DFT results

As2 Mg1 Si1 (Pna2_1, orthorhombic), at the lattice parameters of MgSiP2; r²SCAN+D4; directionally averaged hole effective mass (harmonic mean) 0.379 mₑ
TaWS2Se2 (C2/m); PBE+D3(BJ); mass per unit volume 8.453 g/cc; ⟨d_NN⟩ 2.479 Å; unit-cell edge length a 13.37 Å; unit-cell edge length b 3.318 Å; cell length c 5.717 Å; β angle of the conventional unit cell 114.6 degrees
Co7 Ge3 Si3 Ti4 (R3m, rhombohedral), -3% (0001) biaxial strain, out-of-plane dimension fixed; r2SCAN; ⟨σ_∥⟩ (tension positive) -17.20 GPa
Cd1 F6 Li1 V1 (P-31c, trigonal); PBE+U; V/N 12.8 A^3/atom
O4 Sn3 Sr1 (Cm, monoclinic); r²SCAN+rVV10; V/N 17.4 A^3/atom
antiperovskite Co3InN, (111)-layered antiferromagnetic order; PBEsol; V/N 10.8 A^3/atom
Cu2 Ru1 (Fm-3m, cubic); PBEsol (remark: doubtful); near-Fermi-level density of states (DOS, window half-width ≈ 0.2 eV) 0.674 states/eV per atom; mean Fermi velocity ⟨v_F⟩ 2.425 10⁵ m/s; spin polarization near E_F -37.73 %
Cd5Se2Te3 (R3m), on the lattice of Hg5Se2Te3; PBEsol; ⟨d_NN⟩ 2.721 Å; average Cd-site bond length (4 nearest neighbors) 2.761 Å